NiIr3Si2 [P-4m2, No. 115] by r2SCAN -> volume 14.2 Å³ per atom